r2SCAN run on Si: the Si(001) surface with 3 F added, structure 4ed240 finished: energy from the start = -1.38 eV
PBEsol run on HfO2: polar orthorhombic HfO2 with 3 Si and 1 H added, and 3 Hf removed, in charge state −1, structure 4dce68 finished: energy from the start = -2.07 eV